Mg2Pt5Cu (space group I4/mmm), neutral Cu-on-Mg antisite, 32-atom cell by LDA -> electronic density of states near the Fermi level (within about 0.4 eV) 0.630 states/eV per atom
Nb-W-Mo compound Nb3W4Mo4, (100) thin film, approximately 14 Å thick, indexed in the ordered unit cell, with Co on the outermost W sites by PBEsol -> electronic density of states near the Fermi level (within about 0.2 eV) 0.990 states/eV per atom, near-E_F spin polarization -16.86 %, largest atomic spin magnetic moment 1.075 μB
Ca2ScRh7P3 (space group I-4m2), La substituting for Ca, 1 in 4 by HSE06 -> substitution energy E_sub -0.99 eV
rhombohedral SrLaAsSe (space group R3m, rhombohedral), Bi_Se, on 1 of 7 sublattice sites by BLYP (remark: doubtful: it includes the strain energy of another functional's geometry) -> substitution energy E_sub 3.43 eV